Computed values

According to CHGNet 0.3.0 (machine-learned potential), Sc3NSe3 in #189 (+1.5% [11-20] uniaxial strain) has a ΔE vs. the undeformed cell of 0.811 meV per atom and an applied uniaxial stress (σ > 0 for tension) of 0.869 GPa.